Crystal; Case; Functional; Remark; ⁶⁷Zn NMR quadrupolar coupling parameter C_Q [MHz]; EFG asymmetry parameter η
InGaZnO4 with an amorphous structure; "Zn atom (bonded to 5 O; 3.68 Å from the defect) at an O vacancy (charge +2; the missing O was bonded to 2 In and 2 Ga; nearest metals Ga at 2.2 Å, In at 2.3 Å, Ga at 2.3 Å, In at 2.7 Å and Zn at 3.0 Å)"; DFT-r2SCAN; "such values missed their lab check; a learned potential made the glass; includes a lasting rearrangement of the glass"; 21.3; 0.25